DFT results

orthorhombic BaPd (010) on top of cubic FeSi (100) was studied in r2SCAN+rVV10 with HSE06 band edges (remark: this method failed a lab check: a barrier's change between two metals on one substrate), where its electron barrier equals 0.79 eV and its hole barrier equals 0.66 eV.